| crystal | space group | method | computed minimum direct energy gap [eV] | measured |
|---|---|---|---|---|
| LiInSe2 | I4/mcm, No. 140 | SCAN | 1.871 | LiInSe2 (Pna21): band gap 2.83 eV (298 K) |